bare Ru(0001), reaction HfCl4 → HfCl3* + Cl* at a full inhibitor layer of trimethoxy(propyl)silane (bound by Si(nPr)(OMe)3 → SiC6H15O3* + ½ H2; 1.9 per nm²), less one molecule per cell,, 1.57 nm² cell, gas at 10 Pa; transition-state theory on optB88-vdW//r²SCAN+rVV10 (remark: not checked against measurements; the product can fall back, so it assumes a further step that takes 1 s; with estimated vibrations); log10(r_net / s⁻¹) per site at 150 °C, competing reactions neglected: -3.5; log10(r_net / s⁻¹) per site at 250 °C, competing reactions neglected: -2.7; log10(r_net / s⁻¹) per site at 350 °C, competing reactions neglected: -2.2
clean W(110), reaction Hf(NMe2)4 → C8H23HfN4* + H* (by C-H scission; Hf(NMe2)4 = tetrakis(dimethylamido)hafnium) at a full inhibitor layer of ethanethiol (bound by EtSH → C2H5S* + ½ H2; 6.1 per nm²), less one molecule per cell,, cell footprint 1.48 nm², gas pressure set to 10 Pa; transition-state theory on r²SCAN+rVV10 (remark: not checked against measurements; assumes that the H is carried off; the inhibitors move aside, over an unknown barrier; with estimated vibrations); log10(r_net / s⁻¹) per site at 150 °C, competing reactions neglected: -8.9; log10(r_net / s⁻¹) per site at 250 °C, competing reactions neglected: -8.5; log10(r_net / s⁻¹) per site at 350 °C, competing reactions neglected: -8.2